DFT results

When an isolated slab with 6 metal-atom layers built from bulk P21/c HfO2 in the (-111) orientation (clean film with 1 Ba on the Hf sublattice and 1 O vacancy per cell (A = 44 Å²), Ba in the second-outermost cation layer) is calculated with r2SCAN on r2SCAN+rVV10 geometries (remark: not checked against measurements), the solution energy (taking up rock-salt BaO and giving off monoclinic HfO2) is 1.862 eV per Ba and the vacuum-level offset of the doped film minus that of the undoped film (dopant-side face relative to the opposite face) is -0.62 eV.